DFT results

## CrB-type YSi (001) surface, 11.4 Å film
HSE06 results
remark: doubtful: it includes the strain energy of another functional's geometry
surface energy: 1.23 J/m2

## UPAs (100) surface in P4/nmm, 7.6 Å film
r²SCAN results
remark: doubtful: it includes the strain energy of another functional's geometry
surface energy: 1.38 J/m2

## TiZnGa (112̄0) surface in P6̄m2, 4.2 Å film
PET-OMat-S (machine-learned potential) results
surface energy: 1.19 J/m2

## CsNa2H2F in Immm, (010) surface, 6.9 Å film
HISS+SOC results
remark: doubtful: it includes the strain energy of another functional's geometry
surface energy: 0.22 J/m2

## Au₂InSn (112̄0) surface in R3m, 4.0 Å film
PBEsol results
surface energy: 0.67 J/m2

## Nb₂W₂Mo₃ (100) surface in C2/m, 5.0 Å film
HSE03+SOC results
remark: doubtful: it includes the strain energy of another functional's geometry
surface energy: 3.36 J/m2

## MgGa12 in Im-3, (001) surface, 3.9 Å film
r²SCAN results
surface energy: 0.59 J/m2

## Ti₃Ir₂CuGaAl₂ (010) surface in Amm2, 18.6 Å film
HSE06 results
remark: doubtful: it includes the strain energy of another functional's geometry
surface energy: 2.56 J/m2

## ScBi₃O₆ (010) surface in P2₁/c, 9.2 Å film
PBEsol results
surface energy: 0.52 J/m2

## Y₂CoZn (110) surface in P4/mmm, 9.6 Å film
HSE06 results
remark: doubtful: it includes the strain energy of another functional's geometry
surface energy: 1.32 J/m2

## NiBiO₄ (110) surface in I4₁md, 9.5 Å film
PET-OMat-S (machine-learned potential) results
surface energy: 0.73 J/m2

## CaAuAgIn (110) surface in F4̄3m, 7.3 Å film
SG4 results
surface energy: 0.77 J/m2